Computed values

Mg3HgS2SeTe in Cm, monoclinic
functional: r²SCAN
heat of formation: -1.09 eV per atom

ZnScZr2 in P4mm, tetragonal
functional: MACE-MPA-0 (machine-learned potential)
heat of formation: -0.16 eV per atom

CsSnBr3 in R-3c, rhombohedral
functional: r²SCAN+rVV10
heat of formation: -1.54 eV per atom

Nb3TiC2Sn2 in P3m1, trigonal
functional: r²SCAN
heat of formation: -0.60 eV per atom